DFT results

When a (11-20) slab of HfZrCN [P3m1] (film thickness 4.8 Å) is calculated with DFT (PBEsol), the near-Fermi-level density of states (DOS, window half-width ≈ 0.2 eV) is 0.592 states/eV per atom.